When the (100) surface of Y2PdGe (P21/m) is calculated with the study of adsorption in BEEF-vdW (on RPBE's structures), the spread of the adsorption energy of C over BEEF-vdW's ensemble is 0.23 eV, the spread of the adsorption energy of CH3 over BEEF-vdW's ensemble is 0.17 eV and the spread of the adsorption energy of C less that of CH3 over BEEF-vdW's ensemble is 0.33 eV.